DFT results

| Compound | Symmetry | System | Functional | Result |
|---|---|---|---|---|
| Sr3LaBi3 | R3c | temperature: 300 | r2SCAN+rVV10 | lattice thermal conductivity along c at 300 K by the Boltzmann equation in r2SCAN 1.46 W/(m K) |
| Ca6La6ScGa6Al6Hf6SbO48 | R-3 | element: O | HSE06, with a core hole and no reference | mean O 1s binding energy with a core hole in HSE06 528.91 eV |
| NdScTe6 | Pmmn | - | r2SCAN+rVV10 | ratio of the second-greatest to the greatest of the three principal plasma energies 1; share of sunlight that a flat surface absorbs 43 %; transmittance of daylight through a film 10 nm thick 51 %; plasmonic quality −ε1/ε2 at 1064 nm 2.40; reflectance at 1064 nm 70 %; contrast of the reflectance between polarisations at 1064 nm 64 points |
| ZnSnO2 | Cmc21 | - | r2SCAN+rVV10, without spin-orbit coupling, at 300 K | density-of-states mass of the electrons 0.85 mₑ; density-of-states mass of the holes 1.62 mₑ |
| BaMgTaN3 | Cmcm | - | DFT (r2SCAN) | electronic permittivity by r2SCAN 6.45 |
| SrOs3RhB4 | P-1 | (010) surface | DFT (r2SCAN) | surface energy 2.02 J/m2 |
| CuAu3O6 | P1 | - | DFT (r2SCAN) | shear modulus 47 GPa; Young's modulus 123 GPa |
| ScCuAl4 | I4/mmm | - | DFT (r2SCAN) | volume 15.7 Å³/atom |
| Ti8O13 | R-3 | - | r2SCAN+U, with HSE06's ε∞ | highest vibration at Γ, with the longitudinal shift 796 cm⁻¹; largest principal refractive index 2.32 |
| Se2S | C2 | - | r2SCAN+rVV10 | energy of formation 0.04 eV/atom |
| MgBe4Se5 | I-4 | - | DFT (r2SCAN) | density 4.02 g/cm³; energy above competing phases 38 meV/atom; cohesive energy 3.96 eV/atom |
| Ca3(BO3)2 | Pnnm | (101) surface | DFT (r2SCAN) | ionization energy 5.38 eV |